crystal & symmetry & system & method & result \\
\hline
Rh3La4Se & R-3m, No. 166 & - & a learned potential, on a structure that the potential relaxed and DFT didn't & volume after relaxation with a machine-learning interatomic potential instead of DFT 25.92 Å³ per atom; ΔE_f with both energy and relaxation from an ML potential instead of DFT -1.031 eV/atom; energy relative to competing phases from a machine-learning potential, on a geometry optimized with the potential but not with DFT 59 meV atom⁻¹ \\
Fe9Ge & C2 & (22-1) surface & DFT-r2SCAN & surface formation energy 2.13 J/m2 \\
Zn2CdMgO4 & I-42m, No. 121 & - & derived from G₀W₀@HSE06 & ΔE_g (G₀W₀ − HSE06) 0.95 eV \\
NH4CrCl3 & P21/c & - & r²SCAN+rVV10 & crystallographic density D_x 2.37 g cm⁻³; decomposition energy ΔE_d (compound minus competing phases) -5 meV atom⁻¹; E_coh per atom 3.39 eV/atom \\
zinc aluminum selenide & P-42c, No. 112 & - & DD-r²SCANH with spin-orbit coupling & DD-r2SCANH minimum direct gap minus fundamental gap 0.00 eV \\
tetragonal dimanganese boride & - & - & DFT-r2SCAN & largest site-resolved magnetic moment 2.62 μ_B; saturation magnetic polarisation J_s 0.03 T; magnitude of the spin polarization at the Fermi level 39 %; energetic preference for ferromagnetism over the lowest-lying alternative ordering -277 meV per magnetic atom \\
gadolinium copper oxide & I4/mmm, No. 139 & - & r²SCAN+U & crystallographic density D_x 8.20 g cm⁻³; decomposition energy ΔE_d (compound minus competing phases) 8 meV atom⁻¹ \\
Fe16Nb15Sb16 & I-43m, No. 217 & double counting: fixed, bands: pbesol, kelvin: 600 & PBEsol+DMFT at 600 K with a fixed double counting, paramagnetic & paramagnetic DMFT band gap 0.0 eV; DMFT mass enhancement 1.68; DMFT Sommerfeld coefficient per mole of formula units 108.5 mJ/(mol K²); largest long-time local moment (z component, paramagnetic DMFT) 0.57 μ_B; max. local √⟨m_z²⟩ (DMFT) 1.78 μ_B \\